Q: What does r2SCAN give for the (001) face of MnGa2 (space group P-1)?
A: The surface formation energy is 0.9 J/m2.

Task: estimate the r2SCAN result for the (10-1) face of Ca2As3 (space group P2/c).
Answer: surface formation energy 0.6 J/m2

Task: estimate the r2SCAN result for the (0001) face of K3YSb2O6 (space group P-3m1).
Answer: surface formation energy 0.3 J/m2

Q: What does r2SCAN give for the (100) face of Li2PbGeS4 (space group I-42m)?
A: The surface formation energy is 0.5 J/m2.

Task: estimate the r2SCAN result for the (102) face of MnTl3 (space group P4_2/mnm).
Answer: surface formation energy 0.5 J/m2

Q: What does r2SCAN give for the (001) face of ordered FeGa0.25Al0.75 (space group Pmmm)?
A: The surface formation energy is 1.7 J/m2.

Q: What does r2SCAN give for the (311) face of CaPd3P2 (space group C2/m)?
A: The surface formation energy is 1.0 J/m2.

Task: estimate the r²SCAN+rVV10 result for the (011) surface of Ag2I3Br (space group P-1).
Answer: surface formation energy 0.3 J/m2

Task: estimate the r²SCAN+rVV10 result for the (001) face of RaBrCl (space group Pnma).
Answer: surface formation energy 0.3 J/m2

Task: estimate the r2SCAN result for the (11-23) surface of Mn3CoSi4 (space group R3).
Answer: surface formation energy 1.8 J/m2

Q: What does r²SCAN+rVV10 give for the (331) face of ZB GaAs (remark: may be polar)?
A: The surface formation energy is 1.1 J/m2.
When GaAs (zinc-blende, F-43m) is measured, the surface energy is 0.86 J/m² ((110) face).

Task: estimate the r2SCAN result for the (110) face of ThPd3 (space group Pm-3m).
Answer: surface formation energy 1.4 J/m2